First-principles data

r2SCAN+rVV10 predicts that InPb2Bi (space group P-6m2) has a net magnetic moment μ of 0.0 μB per atom. r2SCAN+rVV10 gives ordered Mg0.5Hg0.5In (space group P4/mmm) an average volume per atom of 23 Å³/atom. r2SCAN meta-GGA gives the ordered HgGa2Ge0.5Si0.5P4(001) surface (space group P2) a surface formation energy of 0.8 J/m². r2SCAN+rVV10 gives Au3Ge5P6 (space group I-43m) an average volume per atom of 19 Å³/atom.